| crystal | symmetry | method | remark | highest phonon wavenumber at q = 0 (without LO–TO splitting) [1/cm] |
|---|---|---|---|---|
| rhombohedral NbNiSi₄ | R-3m | PET-OMat-S (machine-learned potential) | without LO-TO splitting | 380 |